Calculated properties

crystal  space group  method  energy offset between the first and second valence bands [eV]
1M-K3Co(CN)6  -  r²SCAN  0.00
C5H12ClGaO  P21/c, No. 14  r²SCAN+rVV10  0.00
Ba3CaS4  Cmmm, No. 65  r²SCAN+rVV10  0.00
C15H13ClN4O2  P-1  r²SCAN+rVV10  0.15
C12H20S6  I41/a  r²SCAN+rVV10  0.00
Na2BaTiSe4  I-42m, No. 121  r²SCAN+rVV10  0.25
KCeAgTe3  P21/m  r²SCAN+rVV10  0.34
NaCu3TiS4  P-43m, No. 215  r²SCAN  0.00
CaMg2Se3  Immm  r²SCAN  0.02
KYZnCl6  P-31c, No. 163  r²SCAN+rVV10  0.00
Li3RhH4  Cmcm, No. 63  r²SCAN  0.00
Rb2CeSe3  C2/m, No. 12  r²SCAN+rVV10  0.03
cubic Cs3Sb  -  r²SCAN+rVV10  0.00
Cs2TlScF6  Fm-3m, No. 225  r²SCAN  1.84
full-Heusler Fe2TaAl  Fm-3m, No. 225  r²SCAN  0.00
Ra2InO3Cl  P4/nmm, No. 129  r²SCAN  0.00
Sc(NH3)2Br3  P-1  r²SCAN+rVV10  0.01
P4ON6  Pnnm, No. 58  r²SCAN  0.00
C11H9N3O2S  P21  r²SCAN+rVV10  0.00
TiO(SO4)·H2O  P212121  r²SCAN  0.00
SnF4  I41/a, No. 88  r²SCAN  0.00
CsRb2MgCl5  Immm, No. 71  r²SCAN+rVV10  0.03
Na2SrThS4  P2/m, No. 10  r²SCAN+rVV10  0.03
Rb2MgSnS4  I-4, No. 82  r²SCAN+rVV10  0.20
Rb2TiHF7  P21/m, No. 11  r²SCAN  0.00
Ag7NbS6  Pc  r²SCAN  0.00
C24H10Cr2F4O10P2  P-1, No. 2  r²SCAN+rVV10  0.00
K3SeBrF6  P4/mbm, No. 127  r²SCAN  0.00
Au2SbS2  C2/m, No. 12  r²SCAN+rVV10  0.07
wolframite-type InVO4  -  r²SCAN  0.29
Na5MoO4N  Cmcm, No. 63  r²SCAN  0.00
Ga4Sb3As  P-43m  r²SCAN+rVV10  0.00